Computed values

unsupported (110) slab of rutile TiO<sub>2</sub> (space group P42/mnm) containing 4 cation layers, 2×1 cell, with 2 HF taken up on each face per 38 Å² cell by PBEsol on r2SCAN+rVV10 geometries (remark: not checked against measurements; these methods wrongly put other TiO2 phases below rutile) → energy relative to the bulk rutile (P42/mnm) phase and free HF at 0 K -136.9 meV per cation